First-principles data

| formula | system | functional | remark | result |
|---|---|---|---|---|
| α-cristobalite SiO2(101) with 4.9 single silanols per nm² | reaction O-Co(C5H5)* + N2H4 → O-Co(NHNH2)* + CpH (co-reactant's ligand exchange; following O-H* + CoCp2 → O-Co(C5H5)* + CpH; the grafted Co is bonded to one O and one OH of the surface), 1.63 nm² cell | transition-state theory on RPBE//r2SCAN+rVV10 | r2SCAN+rVV10 missed its lab check on barriers; a lower path may exist; a spin crossing wasn't calculated; its electronic state is in doubt; the products lie above the transition state; the reference surface isn't in its lowest form | log10(rate/s⁻¹) per free site from the gas at 1 Torr, 300 °C -3.3; log10(rate/s⁻¹) per free site from the gas at 1 Torr, 400 °C -2.7 |
| GaN(0001) with H background coverage around the reaction site | reaction N2H4(g) + CH3* → N2H3* + CH4(g) (exchange with a surface group; the molecule's H atom bonds to the surface group's C atom, and the rest of the molecule stays on the surface) at a surface Ga atom, three out of four top-layer atoms carry H, as does an Ga next to the site, 1.05 nm² simulation cell | transition-state theory on HSE06-D3(BJ)//r2SCAN+rVV10 | not checked against measurements | log10(rate/s⁻¹) per free site from the gas at 1 Torr, 700 °C 4.2; log10(rate/s⁻¹) per free site from the gas at 1 Torr, 900 °C 3.7; log10(rate/s⁻¹) per free site from the gas at 1 Torr, 1100 °C 3.3; log10 of the surface reaction rate constant in s⁻¹, starting from the adsorbed state, at 700 °C 5.6; log10 of the surface reaction rate constant in s⁻¹, starting from the adsorbed state, at 900 °C 6.9; log10 of the surface reaction rate constant in s⁻¹, starting from the adsorbed state, at 1100 °C 7.8 |
| β-ZrF$_{4}$(100) slab with one ZrF$_{4}$ unit added | ligand transfer F* + AlCl3 → Cl* + AlFCl2, which hands Cl to the added Zr atom (originally bonded to 6 F), periodic surface cell, 1.54 nm² in area | transition-state theory on RPBE//r2SCAN+rVV10 | r2SCAN+rVV10 missed its lab check on barriers; a lower path may exist | log10(rate/s⁻¹) per free site, from the gas at 1 Torr and 350 °C -8.1; log10 of the surface reaction rate constant in s⁻¹ at 150 °C, from the adsorbed state 0.2 |
| bare (110) facet of GaSb | etch step *Ga + *SbH2 + HF(g) → *Ga-F + SbH3(g) (HF turning SbH2 into SbH3; once the site has reacted with 2 HF), periodic surface cell, 1.58 nm² in area | transition-state theory on ωB97M-V//r2SCAN+rVV10 | not checked against measurements; a higher saddle may lie on the way; the products lie above the transition state; the reference surface relaxed to a lower form | log10(rate/s⁻¹) per free site, from the gas at 1 Torr and 25 °C -4.4; log10(rate/s⁻¹) per free site, from the gas at 1 Torr and 250 °C -1.6; log10(rate/s⁻¹) per free site, from the gas at 1 Torr and 600 °C 0.0; log10 of the surface reaction rate constant in s⁻¹ at 25 °C, from the adsorbed state -1.7; log10 of the surface reaction rate constant in s⁻¹ at 250 °C, from the adsorbed state 4.1; log10 of the surface reaction rate constant in s⁻¹ at 600 °C, from the adsorbed state 7.3 |
| amorphous HfOF$_{2}$ | ligand transfer F* + SiHCl(CH3)2 → Cl* + SiHF(CH3)2, which hands Cl to a top Hf atom (originally bonded to 6 F), periodic surface cell, 1.39 nm² in area | transition-state theory on HSE06-D3(BJ)//r2SCAN+rVV10 | r2SCAN+rVV10 missed its lab check on barriers; a higher saddle may lie on the way; one site of one small amorphous model; the barrier may be largely the molecule's release from another site | log10(rate/s⁻¹) per free site, from the gas at 1 Torr and 150 °C -1.7; log10(rate/s⁻¹) per free site, from the gas at 1 Torr and 250 °C -1.3; log10(rate/s⁻¹) per free site, from the gas at 1 Torr and 350 °C -1.1; log10 of the surface reaction rate constant in s⁻¹ at 150 °C, from the adsorbed state -0.5; log10 of the surface reaction rate constant in s⁻¹ at 250 °C, from the adsorbed state 1.9; log10 of the surface reaction rate constant in s⁻¹ at 350 °C, from the adsorbed state 3.5 |
| Si0.5Ge0.5(100)-(2×1), with one H on each dimer atom | reaction Si-H* + InMe3 → Si-InMe2* + CH4 (ligand exchange on a hydrogen-ended surface), 1.22 nm² cell | transition-state theory on rev-vdW-DF2//r2SCAN+rVV10 | not checked against measurements; one random arrangement of the alloy | log10(rate/s⁻¹) per free site from the gas at 1 Torr, 100 °C -8.2; log10(rate/s⁻¹) per free site from the gas at 1 Torr, 200 °C -6.5; log10(rate/s⁻¹) per free site from the gas at 1 Torr, 300 °C -5.4; log10(rate/s⁻¹) per free site from the gas at 1 Torr, 400 °C -4.5; log10 of the surface reaction rate constant in s⁻¹, starting from the adsorbed state, at 100 °C -0.9; log10 of the surface reaction rate constant in s⁻¹, starting from the adsorbed state, at 200 °C 2.0 |
| bare GaAs(110) | reaction NH3 → NH2* + H* (dissociative adsorption), 1.35 nm² cell | transition-state theory on r2SCAN+rVV10 | this method missed its lab check on barriers | log10(rate/s⁻¹) per free site from the gas at 1 Torr, 400 °C -2.3; log10 of the surface reaction rate constant in s⁻¹, starting from the adsorbed state, at 100 °C -12.5; log10 of the surface reaction rate constant in s⁻¹, starting from the adsorbed state, at 200 °C -7.1; log10 of the surface reaction rate constant in s⁻¹, starting from the adsorbed state, at 300 °C -3.5; log10 of the surface reaction rate constant in s⁻¹, starting from the adsorbed state, at 400 °C -1.0 |
| (110)-oriented silicon in which every top surface atom carries one H atom | etch step (*Si)Si(OH)3 + H2O(g) → *SiH + Si(OH)4(g) (H2O breaking the last Si-Si back bond; once the site has reacted with 2 H2O), simulation box with 1.25 nm² in-plane area | transition-state theory on HSE06-D3(BJ)//r2SCAN+rVV10 with a CCSD(T) cluster correction | r2SCAN+rVV10 missed its lab check on barriers | log10(r/s⁻¹) for barrier crossing per vacant site from the gas at 1 Torr and 25 °C -13.1; log10(r/s⁻¹) for barrier crossing per vacant site from the gas at 1 Torr and 250 °C -6.8; log10(r/s⁻¹) for barrier crossing per vacant site from the gas at 1 Torr and 600 °C -3.4; log10 k (k in s⁻¹, reaction from the adsorbed state, 25 °C) -9.0; log10 k (k in s⁻¹, reaction from the adsorbed state, 250 °C) -0.2; log10 k (k in s⁻¹, reaction from the adsorbed state, 600 °C) 4.5 |
| SnF4(001) | ligand transfer F* + TiCl4 → Cl* + TiFCl3, which hands Cl to a top Sn atom (originally bonded to 6 F; already with 1 Cl in place of as many F), 1.65 nm² cell | transition-state theory on r2SCAN+rVV10 | this method missed its lab check on barriers; a lower path may exist; the products lie above the transition state; the saddle may be that of another motion | log10(rate/s⁻¹) per free site, from the gas at 1 Torr and 150 °C -4.8; log10(rate/s⁻¹) per free site, from the gas at 1 Torr and 250 °C -4.0; log10(rate/s⁻¹) per free site, from the gas at 1 Torr and 350 °C -3.4; log10 of the surface reaction rate constant in s⁻¹ at 150 °C, from the adsorbed state 2.4; log10 of the surface reaction rate constant in s⁻¹ at 250 °C, from the adsorbed state 4.0; log10 of the surface reaction rate constant in s⁻¹ at 350 °C, from the adsorbed state 5.1 |
| chlorine-terminated Ge(110) surface | reaction GeCl2(g) + Cl* → GeCl3* (insertion in a surface bond) at a surface Ge atom, slab model with a 1.36 nm² lateral cell | transition-state theory on HSE06-D3(BJ)//r2SCAN+rVV10 | not checked against measurements; includes the strain of a crowded layer | log10(rate/s⁻¹) per free site from the gas at 1 Torr, 300 °C -6.1; log10(rate/s⁻¹) per free site from the gas at 1 Torr, 400 °C -5.1; log10(rate/s⁻¹) per free site from the gas at 1 Torr, 500 °C -4.3; log10 of the surface reaction rate constant in s⁻¹, starting from the adsorbed state, at 300 °C 1.1; log10 of the surface reaction rate constant in s⁻¹, starting from the adsorbed state, at 400 °C 2.6; log10 of the surface reaction rate constant in s⁻¹, starting from the adsorbed state, at 500 °C 3.7 |
| α-AlF$_{3}$(11-20) | ligand transfer F* + SiCl4 → Cl* + SiFCl3, which hands Cl to a top Al atom (originally bonded to 5 F), periodic surface cell, 1.39 nm² in area | transition-state theory on r2SCAN+rVV10 | this method missed its lab check on barriers; the products lie above the transition state | log10(rate/s⁻¹) per free site, from the gas at 1 Torr and 250 °C 3.8; log10(rate/s⁻¹) per free site, from the gas at 1 Torr and 350 °C 3.2; log10 of the surface reaction rate constant in s⁻¹ at 150 °C, from the adsorbed state 8.3; log10 of the surface reaction rate constant in s⁻¹ at 250 °C, from the adsorbed state 9.0; log10 of the surface reaction rate constant in s⁻¹ at 350 °C, from the adsorbed state 9.4 |
| bare Au(111) surface | reaction CoCp(CO)2 → Co(C5H5)(CO)* + CO* (dissociative adsorption), slab model with a 1.16 nm² lateral cell | transition-state theory on rev-vdW-DF2//r2SCAN+rVV10 | r2SCAN+rVV10 missed its lab check on barriers | log10(rate/s⁻¹) per free site from the gas at 1 Torr, 100 °C 0.2; log10(rate/s⁻¹) per free site from the gas at 1 Torr, 200 °C 0.3; log10(rate/s⁻¹) per free site from the gas at 1 Torr, 300 °C 0.4; log10(rate/s⁻¹) per free site from the gas at 1 Torr, 400 °C 0.4; log10 of the surface reaction rate constant in s⁻¹, starting from the adsorbed state, at 100 °C 3.0; log10 of the surface reaction rate constant in s⁻¹, starting from the adsorbed state, at 200 °C 5.2 |
| otherwise H-covered diamond(110) | reaction PH3(g) → PH2* + H* (dissociative adsorption) at two bonded surface atoms (bare C and bare C), 1.07 nm² cell | transition-state theory on RPBE//r2SCAN+rVV10 | r2SCAN+rVV10 missed its lab check on barriers | log10(rate/s⁻¹) per free site from the gas at 1 Torr, 700 °C 1.2; log10(rate/s⁻¹) per free site from the gas at 1 Torr, 900 °C 1.7; log10(rate/s⁻¹) per free site from the gas at 1 Torr, 1100 °C 2.2 |
| (0001)-oriented beta-Si$_{3}$N$_{4}$ with surface concentrations of 6.0 NH$_{2}$/nm2 and 6.0 NH/nm2 | reaction N-H* + SiH3Me → N-SiH2Me* + H2 (first ligand exchange), simulation box cross-sectional area: 1.50 nm2 | transition-state theory on rev-vdW-DF2//r2SCAN+rVV10 | r2SCAN+rVV10 missed its lab check on barriers | log10(r/s⁻¹) per free site from the gas at 1 Torr and 100 °C -12.8; log10(r/s⁻¹) per free site from the gas at 1 Torr and 200 °C -9.7; log10(r/s⁻¹) per free site from the gas at 1 Torr and 300 °C -7.6; log10(r/s⁻¹) per free site from the gas at 1 Torr and 400 °C -6.2; base-10 logarithm of the forward reaction rate constant (s⁻¹) from the adsorbed complex at 100 °C -6.5; base-10 logarithm of the forward reaction rate constant (s⁻¹) from the adsorbed complex at 200 °C -2.8 |
| bare In0.5Ga0.5As(110) | etch step CH2F2(g) → CH2F (on 1 As) + F (on 1 Ga) (CH2F2 breaking its C-F bond), 1.46 nm² cell | transition-state theory on RPBE//r2SCAN+rVV10 | not checked against measurements; the alloy is an ordered stand-in | log10(r/s⁻¹) for barrier crossing per vacant site from the gas at 1 Torr and 25 °C -18.0; log10(r/s⁻¹) for barrier crossing per vacant site from the gas at 1 Torr and 250 °C -9.6; log10(r/s⁻¹) for barrier crossing per vacant site from the gas at 1 Torr and 600 °C -4.9 |
| otherwise H-covered 3C-SiC(001)-2×1 | reaction H(g) + CH3* → CH2* + H2(g) (abstraction by a radical) at a surface Si atom, a neighbouring Si bears H, 1.52 nm² cell | transition-state theory on RPBE//r2SCAN+rVV10 | r2SCAN+rVV10 missed its lab check on barriers; a lower path may exist | log10(rate/s⁻¹) per free site from the gas at 1 Torr, 1100 °C 4.8; log10(rate/s⁻¹) per free site from the gas at 1 Torr, 1350 °C 4.9; log10(rate/s⁻¹) per free site from the gas at 1 Torr, 1600 °C 5.0 |
| uncovered InP(110) surface | reaction MeOH → OMe* + H* (dissociative adsorption), slab model with a 1.47 nm² lateral cell | transition-state theory on r2SCAN+rVV10 | this method missed its lab check on barriers | log10(rate/s⁻¹) per free site from the gas at 1 Torr, 200 °C -1.8; log10(rate/s⁻¹) per free site from the gas at 1 Torr, 300 °C -1.2; log10(rate/s⁻¹) per free site from the gas at 1 Torr, 400 °C -0.7; log10 of the surface reaction rate constant in s⁻¹, starting from the adsorbed state, at 100 °C -4.7; log10 of the surface reaction rate constant in s⁻¹, starting from the adsorbed state, at 200 °C -1.1; log10 of the surface reaction rate constant in s⁻¹, starting from the adsorbed state, at 300 °C 1.4 |
| hydroxylated β-Ga$_{2}$O$_{3}$(010) with 5.8 terminal and 5.8 bridging OH/nm² | reaction O-Sn(iPr)(NMe2)2* + H2O → O-Sn(iPr)(NMe2)(OH)* + HNMe2 (co-reactant's ligand exchange; following O-H* + Sn(iPr)(NMe2)3 → O-Sn(iPr)(NMe2)2* + HNMe2; the grafted Sn is bonded to one O and two OH of the surface), slab model with a 1.37 nm² lateral cell | transition-state theory on HSE06-D3(BJ)//r2SCAN+rVV10 | r2SCAN+rVV10 missed its lab check on barriers; a barrierless path may exist; a higher saddle may lie on the way; the barrier may be largely the molecule's release from another site; the products lie above the transition state; the reference surface relaxed to a lower form | log10(rate/s⁻¹) per free site from the gas at 1 Torr, 200 °C 1.9; log10(rate/s⁻¹) per free site from the gas at 1 Torr, 300 °C 1.7; log10(rate/s⁻¹) per free site from the gas at 1 Torr, 400 °C 1.6; log10 of the surface reaction rate constant in s⁻¹, starting from the adsorbed state, at 100 °C 1.9; log10 of the surface reaction rate constant in s⁻¹, starting from the adsorbed state, at 200 °C 4.1; log10 of the surface reaction rate constant in s⁻¹, starting from the adsorbed state, at 300 °C 5.5 |
| amorphous Ta$_{2}$O$_{5}$ surface with 4.7 OH groups per square nanometer | reaction O-TaCl4* + H2O → O-TaCl3(OH)* + HCl (co-reactant's ligand exchange; following O-H* + TaCl5 → O-TaCl4* + HCl; the grafted Ta is bonded to one O of the surface; one surface proton has also moved), simulation box cross-sectional area: 1.27 nm2 | transition-state theory on RPBE//r2SCAN+rVV10 | r2SCAN+rVV10 missed its lab check on barriers; one patch of a glass that a learned potential made; the barrier may be largely the molecule's release from another site; the products lie above the transition state; the reference surface relaxed to a lower form | log10(r/s⁻¹) per free site from the gas at 1 Torr and 200 °C -0.6; log10(r/s⁻¹) per free site from the gas at 1 Torr and 300 °C -0.2; log10(r/s⁻¹) per free site from the gas at 1 Torr and 400 °C 0.1; base-10 logarithm of the forward reaction rate constant (s⁻¹) from the adsorbed complex at 100 °C 5.0; base-10 logarithm of the forward reaction rate constant (s⁻¹) from the adsorbed complex at 200 °C 6.4; base-10 logarithm of the forward reaction rate constant (s⁻¹) from the adsorbed complex at 300 °C 7.4 |
| (0001) LaF$_{3}$ | ligand transfer F* + GeCl4 → Cl* + GeFCl3, which hands Cl to a top La atom (originally bonded to 9 F), periodic surface cell, 1.33 nm² in area | transition-state theory on r2SCAN+rVV10 | this method missed its lab check on barriers; other bonds change too; the saddle may be that of another motion | log10(rate/s⁻¹) per free site, from the gas at 1 Torr and 150 °C 0.4; log10(rate/s⁻¹) per free site, from the gas at 1 Torr and 250 °C 0.5; log10(rate/s⁻¹) per free site, from the gas at 1 Torr and 350 °C 0.6; log10 of the surface reaction rate constant in s⁻¹ at 150 °C, from the adsorbed state 4.6; log10 of the surface reaction rate constant in s⁻¹ at 250 °C, from the adsorbed state 6.1; log10 of the surface reaction rate constant in s⁻¹ at 350 °C, from the adsorbed state 7.1 |
| bare (110) facet of GaP | etch step *PH + HF(g) → F (on 1 Ga) + *PH-H (HF splitting its H-F bond; once the site has reacted with 1 HF), periodic surface cell, 1.25 nm² in area | transition-state theory on HSE06-D3(BJ)//r2SCAN+rVV10 | not checked against measurements; a higher saddle may lie on the way | log10(rate/s⁻¹) per free site, from the gas at 1 Torr and 250 °C -0.8; log10(rate/s⁻¹) per free site, from the gas at 1 Torr and 600 °C 0.7; log10 of the surface reaction rate constant in s⁻¹ at 25 °C, from the adsorbed state -9.3; log10 of the surface reaction rate constant in s⁻¹ at 250 °C, from the adsorbed state 0.3; log10 of the surface reaction rate constant in s⁻¹ at 600 °C, from the adsorbed state 5.5 |
| fluorinated anatase-phase TiO$_{2}$(001) with 4.7 nm⁻² of terminal F | etch step HCl(g) → Cl (on 1 Ti) + H (on 1 O), with the surface's Ti-F formed (HCl splitting its H-Cl bond, starting over Ti and O), periodic surface cell, 1.28 nm² in area | transition-state theory on rev-vdW-DF2//r2SCAN+rVV10 | not checked against measurements | log10(rate/s⁻¹) per free site, from the gas at 1 Torr and 25 °C 2.9; log10(rate/s⁻¹) per free site, from the gas at 1 Torr and 250 °C 3.0; log10(rate/s⁻¹) per free site, from the gas at 1 Torr and 600 °C 3.2; log10 of the surface reaction rate constant in s⁻¹ at 25 °C, from the adsorbed state 10.4 |
| clean InAs(111)B-2×2 | reaction Ga(CH3)3(g) → Ga(CH3)2* + CH3* (dissociative adsorption) at two atoms of one trimer (bare As and bare As), 1.92 nm² cell | transition-state theory on RPBE//r2SCAN+rVV10 | r2SCAN+rVV10 missed its lab check on barriers | log10(rate/s⁻¹) per free site from the gas at 1 Torr, 400 °C -14.4; log10(rate/s⁻¹) per free site from the gas at 1 Torr, 550 °C -11.7; log10(rate/s⁻¹) per free site from the gas at 1 Torr, 700 °C -9.8 |
| bare AlAs(110) | reaction NH3(g) → NH2* + H* (dissociative adsorption; NH2 goes to the Al atom and H to the As atom) at two bonded surface atoms (bare Al and bare As), simulation box cross-sectional area: 1.36 nm2 | transition-state theory on r2SCAN+rVV10 | this method missed its lab check on barriers | log10(r/s⁻¹) per free site from the gas at 1 Torr and 550 °C 2.7; log10(r/s⁻¹) per free site from the gas at 1 Torr and 700 °C 2.8; base-10 logarithm of the forward reaction rate constant (s⁻¹) from the adsorbed complex at 400 °C 0.6; base-10 logarithm of the forward reaction rate constant (s⁻¹) from the adsorbed complex at 550 °C 3.0; base-10 logarithm of the forward reaction rate constant (s⁻¹) from the adsorbed complex at 700 °C 4.6 |